Calculated properties

rev-vdW-DF2//r2SCAN+rVV10 gives the reaction HF(g) → HF(surface, split or whole) on β-Si3N4(0001) with 6.0 NH2 and 6.0 NH per nm², after adsorbing 2.7 HF per nm² (1.50 nm² cell) (remark: not checked against measurements) a mean reaction energy (from 1.3 per nm² up to this coverage) of -1.01 eV.

HSE06 predicts that a substitutional C atom neighboring a substitutional S atom (CGe–SGe) in Ge-I (exp. lattice, q = 0, C3v) has a mean distance from C to 3 Ge neighbours (for the defect's C, 64-site cell, one k-point) of 1.934 Å and a mean distance from S to 3 Ge neighbours (for the defect's S, 64-site cell, one k-point) of 2.395 Å.

r2SCAN+rVV10 on rescaled r2SCAN geometries gives the B interstitial (B_i) in VSi2 (vanadium silicide) (P6_222, #180) (B2H6 and H2 partial pressures of 1 bar each, compound formation neglected) (remark: not checked against measurements; beyond the dilute limit, so only a formal value) a log10 of the solubility in B atoms per host atom (800 °C) of -0.9.

transition-state theory on PBEsol with r2SCAN+rVV10's prefactor predicts that a single Ti adatom at a B step (with a triangular microfacet) of Al(111) (remark: the same calculation in r2SCAN+rVV10 missed its lab check on barriers; the adatom is metastable, as it's lower once it enters or rearranges the surface; functionals disagree on its spin) has a rate per path of descending the step by a hop (25 °C) of 0.83 s⁻¹, a rate per path of descending the step by a hop (100 °C) of 270 s⁻¹, a rate per path of descending the step by a hop (250 °C) of 200000 s⁻¹ and a rate per path of descending the step by a hop (400 °C) of 7.9e+06 s⁻¹.

HSE06 on r2SCAN geometries gives an O atom (bonded to 2 In, 1 Ga and 1 Zn at 1.96 to 2.34 Å) in amorphous indium gallium zinc oxide with an atomic ratio of In:Ga:Zn = 3:2:1 (quenched, defect-free, sample ID 6) (remark: such values missed their lab check; a learned potential made the glass; the sign means little, as η is near 1) a quadrupole coupling C_Q of ¹⁷O of -2.60 MHz.

r2SCAN+rVV10 predicts that the reaction Te(C2H5)2(g) → TeC2H5* + C2H5* (dissociative adsorption) at the two atoms of one dimer (bare As and bare As) on bare (001) face of GaAs with the β-type centered (4×4) reconstruction (central member of a block of dimers, supercell area 1.28 nm²) has a Te-As distance at the transition state (a bond that the reaction forms) of 2.77 Å, a C-As distance at the transition state (a bond that the reaction forms) of 3.51 Å, a Te-C distance at the transition state (a bond that the reaction breaks) of 3.76 Å and a lower bound on the transition state's imaginary frequency of 50 cm-1.

HSE06 + transition-state theory with r2SCAN prefactors gives H at an interstitial site in amorphous Sn-Zn oxide (Sn:Zn = 1:2 at. ratio) (sample-averaged) (remark: a learned potential made the glass; the activation energy is too high, to judge by measurements on In-Ga-Zn oxides) a log10 of the defect's diffusivity in cm²/s (charge +1, at 100 °C) of -16.6, a log10 of the defect's diffusivity in cm²/s (charge +1, at 200 °C) of -13.4, a log10 of the defect's diffusivity in cm²/s (charge +1, at 300 °C) of -11.4 and a log10 of the defect's diffusivity in cm²/s (charge +1, at 400 °C) of -9.9.

ωB97M-V//ωB97X-D3(BJ) predicts that Si(CH3)4 + GeH4 → SiH(CH3)3 + GeH3CH3 (gas-phase ligand exchange) (remark: not checked against measurements) has an activation enthalpy at 298 K (from separated reactants, singlet path) of 338.6 kJ/mol.